Calculated properties

[r²SCAN] YSc2Ir3 (space group P4/mmm): states at Fermi level with spin-orbit coupling = 0.29 per eV per atom, cohesive energy with spin-orbit coupling = 6.20 eV/atom
[r²SCAN] Ir3 Mn2 Ni3 (space group Pmmm, No. 47): states at Fermi level with spin-orbit coupling = 0.86 per eV per atom, cohesive energy with spin-orbit coupling = 5.10 eV/atom